First-principles data

crystal, space group, case, measured, method, result
tetragonal osmium(VIII) oxide (OsO4), #121, under 4 GPa, "OsO4 (monoclinic, C2/c) at ambient pressure: density = 4.906 g/cm³ (295 K)", HSE06+D3, lattice constant a 4.227 Å; c lattice constant 7.821 Å; density 6.043 g/cm^3; mean NN distance 1.698 Å; shortest O–X distance (X in the first shell) 1.698 Å; longest center-to-vertex distance in the O coordination polyhedron 1.698 Å
tetragonal Ti2MnIr2PdAl2, #115, -, -, r2SCAN, lattice constant a 4.248 Å; c lattice constant 6.165 Å; density 10.38 g/cm^3; mean NN distance 2.598 Å
cubic CABB, -, -, a = 11.271 Å (double perovskite), PBEsol, lattice constant a 11.19 Å; density 5.038 g/cm^3; mean NN distance 3.002 Å; shortest Ag–X distance (X in the first shell) 2.752 Å; longest center-to-vertex distance in the Ag coordination polyhedron 2.752 Å
hexagonal Hf3InN2, #194, under 16 GPa, -, r2SCAN, lattice constant a 3.120 Å; density 13.57 g/cm^3; mean NN distance 2.336 Å; average distance from the Hf site to its first coordination shell 2.211 Å